Computed values

When a surface Hf atom (bonded to 6 O, and to O of the adsorbate; 1.6 Å below the adsorbate-free surface's top heavy atom; one of 3 alike) beside intact adsorbed Co(CO)3(NO) on hydroxylated (-111) surface of monoclinic HfO2 with 2.3 terminal and 2.3 bridging OH groups per nm² (coverage 0.76 × 10¹⁴ cm⁻²) is calculated with HSE06 ΔSCF on r2SCAN+rVV10 geometries (remark: its lab check passed, but had no case like this; its calibration, in a metal, may not carry over; a bond of the surface opens; less sure for a transition metal in a compound), the core-level Hf 4f7/2 binding energy (from the vacuum level of the adsorbate-free surface, calibrated to one measured line) is 21.53 eV.